Computed values

With r2SCAN, we obtain for NiIr3 in Cmmm a number of electrons in occupied 3d states per Ni atom of 8.7, an EF-referenced center of mass of the occupied Ni 3d partial DOS of -2.34 eV, a number of electrons in occupied 5d states per Ir atom of 7.9 and an EF-referenced center of mass of the occupied Ir 5d partial DOS of -3.69 eV.
With r2SCAN, we obtain for RbTe3O6F in R-3 a number of electrons in occupied 4p states per Rb atom of 6.0, a DOS-weighted average of E − E_VBM over occupied Rb 4p states of -8.84 eV, a number of electrons in occupied 5s states per Te atom of 1.4, a DOS-weighted average of E − E_VBM over occupied Te 5s states of -8.32 eV, a number of electrons in occupied 5p states per Te atom of 1.9 and a DOS-weighted average of E − E_VBM over occupied Te 5p states of -4.39 eV.
With r2SCAN, we obtain for CeNiZn in P-62m a number of electrons in occupied 3d states per Zn atom of 9.9 and an EF-referenced center of mass of the occupied Zn 3d partial DOS of -7.16 eV.
With r²SCAN+rVV10, we obtain for orthorhombic CsUZrTe5 in Pmma, No. 51 a number of electrons in occupied 5p states per Cs atom of 6.0, an EF-referenced center of mass of the occupied Cs 5p partial DOS of -8.63 eV, a number of electrons in occupied 6d states per U atom of 2.5, a number of electrons in occupied 5f states per U atom of 2.9, an EF-referenced center of mass of the occupied U 5f partial DOS of -0.63 eV and a number of electrons in occupied 4d states per Zr atom of 3.0.
With r2SCAN, we obtain for Ag7Au in Fm-3m a number of electrons in occupied 4d states per Ag atom of 9.9, an EF-referenced center of mass of the occupied Ag 4d partial DOS of -4.76 eV, a number of electrons in occupied 5d states per Au atom of 9.8 and an EF-referenced center of mass of the occupied Au 5d partial DOS of -4.34 eV.
Calculations on orthorhombic Fr2Fe3S4 in Ibam, No. 72 with r²SCAN+rVV10 yield a number of electrons in occupied 3d states per Fe atom of 6.5, a DOS-weighted average of E − E_VBM over occupied Fe 3d states of -3.39 eV, a number of electrons in occupied 3p states per S atom of 5.0 and a DOS-weighted average of E − E_VBM over occupied S 3p states of -3.98 eV.
Calculations on tetragonal BaTb2PdO5 in P4/mbm, No. 127 with r2SCAN yield a number of electrons in occupied 5p states per Ba atom of 5.9, a DOS-weighted average of E − E_VBM over occupied Ba 5p states of -11.46 eV, a number of electrons in occupied 5d states per Tb atom of 1.3, a DOS-weighted average of E − E_VBM over occupied Tb 5d states of -3.03 eV, a number of electrons in occupied 4d states per Pd atom of 8.6 and a DOS-weighted average of E − E_VBM over occupied Pd 4d states of -2.42 eV.
With r2SCAN, we obtain for orthorhombic NdCoSb3 in Pbcm, No. 57 a number of electrons in occupied 5p states per Sb atom of 3.4 and an EF-referenced center of mass of the occupied Sb 5p partial DOS of -3.19 eV.
Calculations on orthorhombic FeVTe4 in Pmn21, No. 31 with r²SCAN+rVV10 yield a number of electrons in occupied 3d states per Fe atom of 6.7, an EF-referenced center of mass of the occupied Fe 3d partial DOS of -2.99 eV, a number of electrons in occupied 3d states per V atom of 3.9, an EF-referenced center of mass of the occupied V 3d partial DOS of -1.87 eV, a number of electrons in occupied 5s states per Te atom of 1.9 and an EF-referenced center of mass of the occupied Te 5s partial DOS of -11.50 eV.
With r2SCAN, we obtain for tetragonal Sc2IrAu in P4/mmm, No. 123 a number of electrons in occupied 3d states per Sc atom of 1.9, an EF-referenced center of mass of the occupied Sc 3d partial DOS of -2.87 eV, a number of electrons in occupied 5d states per Ir atom of 8.1, an EF-referenced center of mass of the occupied Ir 5d partial DOS of -3.20 eV, a number of electrons in occupied 5d states per Au atom of 9.6 and an EF-referenced center of mass of the occupied Au 5d partial DOS of -5.30 eV.
Calculations on monoclinic Ag5Cu2F12 in Cm, No. 8 with r²SCAN+U yield a number of electrons in occupied 4d states per Ag atom of 9.6, an EF-referenced center of mass of the occupied Ag 4d partial DOS of -1.74 eV, a number of electrons in occupied 3d states per Cu atom of 9.1, an EF-referenced center of mass of the occupied Cu 3d partial DOS of -3.65 eV, a number of electrons in occupied 2p states per F atom of 5.7 and an EF-referenced center of mass of the occupied F 2p partial DOS of -3.80 eV.
Calculations on tetragonal CaY2Zn in P4/mmm, No. 123 with r2SCAN yield a number of electrons in occupied 4d states per Y atom of 2.4, an EF-referenced center of mass of the occupied Y 4d partial DOS of -1.22 eV, a number of electrons in occupied 3d states per Zn atom of 9.9 and an EF-referenced center of mass of the occupied Zn 3d partial DOS of -7.20 eV.
Calculations on K3PaPu2S6 in C2/m with r²SCAN+rVV10 yield a number of electrons in occupied 3p states per K atom of 6.0, an EF-referenced center of mass of the occupied K 3p partial DOS of -15.21 eV, a number of electrons in occupied 6d states per Pa atom of 2.4, a number of electrons in occupied 5f states per Pa atom of 1.8, an EF-referenced center of mass of the occupied Pa 5f partial DOS of -1.54 eV and a number of electrons in occupied 6d states per Pu atom of 1.9.
Calculations on monoclinic C6H5HgN5S2 in C2/c, No. 15 with r²SCAN+rVV10 yield a number of electrons in occupied 1s states per H atom of 0.6, a DOS-weighted average of E − E_VBM over occupied H 1s states of -6.58 eV, a number of electrons in occupied 3p states per S atom of 4.3 and a DOS-weighted average of E − E_VBM over occupied S 3p states of -2.72 eV.
Calculations on monoclinic PbIn2Br2Cl2 in C2/m, No. 12 with r²SCAN+rVV10 yield a number of electrons in occupied 4p states per Br atom of 5.4, a DOS-weighted average of E − E_VBM over occupied Br 4p states of -2.54 eV, a number of electrons in occupied 3p states per Cl atom of 5.4 and a DOS-weighted average of E − E_VBM over occupied Cl 3p states of -3.00 eV.
Calculations on Hf4PTe5 in C2/m with r²SCAN+rVV10 yield a number of electrons in occupied 5d states per Hf atom of 3.1, an EF-referenced center of mass of the occupied Hf 5d partial DOS of -3.10 eV, a number of electrons in occupied 3p states per P atom of 3.7, an EF-referenced center of mass of the occupied P 3p partial DOS of -4.64 eV, a number of electrons in occupied 5s states per Te atom of 1.7 and an EF-referenced center of mass of the occupied Te 5s partial DOS of -11.39 eV.
With r²SCAN+rVV10, we obtain for LiPb2GaBr6 in R3 a number of electrons in occupied 6s states per Pb atom of 2.0, a DOS-weighted average of E − E_VBM over occupied Pb 6s states of -7.13 eV, a number of electrons in occupied 6p states per Pb atom of 1.3, a number of electrons in occupied 4s states per Ga atom of 2.0, a DOS-weighted average of E − E_VBM over occupied Ga 4s states of -2.92 eV and a number of electrons in occupied 4p states per Ga atom of 0.9.
Calculations on cubic ScMgPt2 in Fm-3m, No. 225 with r2SCAN yield a number of electrons in occupied 3d states per Sc atom of 1.9, an EF-referenced center of mass of the occupied Sc 3d partial DOS of -3.15 eV, a number of electrons in occupied 5d states per Pt atom of 9.2 and an EF-referenced center of mass of the occupied Pt 5d partial DOS of -3.57 eV.
Calculations on cubic PtBiSb in P213, No. 198 with r2SCAN yield a number of electrons in occupied 5s states per Sb atom of 1.7, an EF-referenced center of mass of the occupied Sb 5s partial DOS of -9.40 eV, a number of electrons in occupied 5p states per Sb atom of 3.3 and an EF-referenced center of mass of the occupied Sb 5p partial DOS of -3.29 eV.
Calculations on orthorhombic Tm3Cu4Ge4 in Immm, No. 71 with r2SCAN yield a number of electrons in occupied 5d states per Tm atom of 2.3, an EF-referenced center of mass of the occupied Tm 5d partial DOS of -2.95 eV, a number of electrons in occupied 3d states per Cu atom of 9.7, an EF-referenced center of mass of the occupied Cu 3d partial DOS of -3.44 eV, a number of electrons in occupied 4s states per Ge atom of 1.4 and an EF-referenced center of mass of the occupied Ge 4s partial DOS of -9.15 eV.
Calculations on triclinic C12H16B2CaO6 in P-1, No. 2 with r²SCAN+rVV10 yield a number of electrons in occupied 2p states per O atom of 5.0 and a DOS-weighted average of E − E_VBM over occupied O 2p states of -3.77 eV.
With r²SCAN+U, we obtain for BaNdFe2O5 in P4/mmm a number of electrons in occupied 2p states per O atom of 5.1 and a DOS-weighted average of E − E_VBM over occupied O 2p states of -4.00 eV.
Calculations on triclinic C15H19IN2O4S2 in P1, No. 1 with r²SCAN+rVV10 yield a number of electrons in occupied 2p states per C atom of 2.8, a DOS-weighted average of E − E_VBM over occupied C 2p states of -5.46 eV, a number of electrons in occupied 1s states per H atom of 0.6, a DOS-weighted average of E − E_VBM over occupied H 1s states of -5.98 eV, a number of electrons in occupied 2p states per O atom of 4.6 and a DOS-weighted average of E − E_VBM over occupied O 2p states of -4.28 eV.
With r²SCAN+rVV10, we obtain for monoclinic Cu2SnTe2 in C2/c, No. 15 a number of electrons in occupied 3d states per Cu atom of 9.8, a DOS-weighted average of E − E_VBM over occupied Cu 3d states of -3.14 eV, a number of electrons in occupied 5s states per Sn atom of 1.9, a DOS-weighted average of E − E_VBM over occupied Sn 5s states of -6.64 eV, a number of electrons in occupied 5p states per Sn atom of 2.1 and a number of electrons in occupied 5s states per Te atom of 1.8.
With r2SCAN, we obtain for monoclinic Ag2Zn3Al7 in P2/m, No. 10 a number of electrons in occupied 4d states per Ag atom of 9.8, an EF-referenced center of mass of the occupied Ag 4d partial DOS of -5.82 eV, a number of electrons in occupied 3d states per Zn atom of 9.9, an EF-referenced center of mass of the occupied Zn 3d partial DOS of -7.96 eV, a number of electrons in occupied 3p states per Al atom of 2.4 and an EF-referenced center of mass of the occupied Al 3p partial DOS of -4.13 eV.
Calculations on tetragonal La2Ga3Al5 in P-4m2, No. 115 with r2SCAN yield a number of electrons in occupied 4p states per Ga atom of 2.2, an EF-referenced center of mass of the occupied Ga 4p partial DOS of -3.62 eV, a number of electrons in occupied 3p states per Al atom of 2.0 and an EF-referenced center of mass of the occupied Al 3p partial DOS of -3.61 eV.
With r2SCAN, we obtain for orthorhombic Sc3Fe4Ge2Si2 in Immm, No. 71 a number of electrons in occupied 3d states per Sc atom of 1.9, an EF-referenced center of mass of the occupied Sc 3d partial DOS of -2.16 eV, a number of electrons in occupied 3d states per Fe atom of 6.8, an EF-referenced center of mass of the occupied Fe 3d partial DOS of -2.63 eV, a number of electrons in occupied 4s states per Ge atom of 1.4 and an EF-referenced center of mass of the occupied Ge 4s partial DOS of -9.00 eV.
Calculations on orthorhombic Sc2Pd4GaSi in Amm2, No. 38 with r2SCAN yield a number of electrons in occupied 4p states per Ga atom of 2.3, an EF-referenced center of mass of the occupied Ga 4p partial DOS of -3.26 eV, a number of electrons in occupied 3p states per Si atom of 2.9 and an EF-referenced center of mass of the occupied Si 3p partial DOS of -3.95 eV.
With r²SCAN+rVV10, we obtain for tetragonal BaPtAl in P4/nmm, No. 129 a number of electrons in occupied 5p states per Ba atom of 6.0, an EF-referenced center of mass of the occupied Ba 5p partial DOS of -14.03 eV, a number of electrons in occupied 5d states per Pt atom of 9.2, an EF-referenced center of mass of the occupied Pt 5d partial DOS of -3.68 eV, a number of electrons in occupied 3p states per Al atom of 2.2 and an EF-referenced center of mass of the occupied Al 3p partial DOS of -3.74 eV.
Calculations on tetragonal EuMgAg5 in I-4m2, No. 119 with r2SCAN yield a number of electrons in occupied 5d states per Eu atom of 1.9, an EF-referenced center of mass of the occupied Eu 5d partial DOS of -2.70 eV, a number of electrons in occupied 4f states per Eu atom of 6.9, an EF-referenced center of mass of the occupied Eu 4f partial DOS of -0.35 eV, a number of electrons in occupied 4d states per Ag atom of 9.8 and an EF-referenced center of mass of the occupied Ag 4d partial DOS of -4.97 eV.
With r²SCAN+U, we obtain for monoclinic CsFeP2O7 in P21/c, No. 14 a number of electrons in occupied 5p states per Cs atom of 6.0, a DOS-weighted average of E − E_VBM over occupied Cs 5p states of -5.72 eV, a number of electrons in occupied 3d states per Fe atom of 5.6, a DOS-weighted average of E − E_VBM over occupied Fe 3d states of -5.77 eV, a number of electrons in occupied 3p states per P atom of 1.1 and a DOS-weighted average of E − E_VBM over occupied P 3p states of -5.23 eV.
Calculations on La3Pd5 in Cmcm with r2SCAN yield a number of electrons in occupied 5d states per La atom of 2.0, an EF-referenced center of mass of the occupied La 5d partial DOS of -2.56 eV, a number of electrons in occupied 4f states per La atom of 0.2, an EF-referenced center of mass of the occupied La 4f partial DOS of -2.51 eV, a number of electrons in occupied 4d states per Pd atom of 9.3 and an EF-referenced center of mass of the occupied Pd 4d partial DOS of -3.20 eV.